P migration by the interstitial mechanism in CoSi2 (Fm-3m) (at rest P takes a site of Co and pushes that atom out) was studied in r²SCAN+rVV10 on rescaled r²SCAN geometries (remark: not checked against measurements; reaching this path from the most stable site may cost more), where its 3D migration energy barrier E_m without zero-point correction equals 2.85 eV and its ZPE-corrected 3D migration barrier (ZPE from r2SCAN) equals 2.84 eV.